{"compound": "Ga2Al2TeSe5", "space_group": "Cm", "method": "r2SCAN+D4", "remark": "doubtful: it includes the strain energy of another functional's geometry", "mixing energy relative to GaAlSe₃ and GaAlTe₃ in the Cmc21 structure [meV/atom]": 23.35}